Calculated properties

crystal  space group  method  theoretical density [g/cm^3]  energy relative to the most stable decomposition products [meV atom⁻¹]  cohesive energy of the solid [eV per atom]
orthorhombic Bi2S5  Ama2  r²SCAN+rVV10  5.08  128  3.12